Calculated properties

Within G0W0 with the Wannier-Mott model (from r2SCAN), trigonal LiTlMg$_{2}$Te$_{3}$ in P3m1, No. 156 is found to have an energy of the lowest-lying direct excitonic state at the G₀W₀+BSE level of 3.25 eV.
Within G0W0 with the Bethe-Salpeter equation (from r2SCAN), hexagonal LaF$_{3}$ in P6$_{3}$/mmc, No. 194 is found to have an energy of the lowest-lying direct excitonic state at the G₀W₀+BSE level of 10.56 eV and a computed exciton binding energy included in the optical gap of 1.01 eV.
tetragonal KBa$_{2}$AgO$_{4}$ in P4/mmm, No. 123 was studied in G0W0 with the Bethe-Salpeter equation (from r2SCAN), where its energy of the lowest-lying direct excitonic state at the G₀W₀+BSE level equals 2.37 eV and its first singlet exciton binding energy using G0W0 levels equals 1.29 eV.
cubic Na$_{3}$AgCl$_{4}$ in Pm$\bar{3}$m, No. 221 was studied in G0W0 with the Bethe-Salpeter equation (from r2SCAN), where its energy of the lowest-lying direct excitonic state at the G₀W₀+BSE level equals 5.03 eV and its computed exciton binding energy included in the optical gap equals 1.46 eV.